Calculated properties

Calculations on Mn3Fe3SnGe (P-6m2) with DFT (PBEsol) yield a cell length a of 5.235 angstrom, a unit-cell edge length c of 4.150 angstrom, a calculated density of 8.830 g cm⁻³, a mean nearest-neighbor separation of 2.486 angstrom, a min. Ge–1NN distance of 2.607 angstrom and a maximum distance from Ge to its first-shell neighbors of 2.621 angstrom.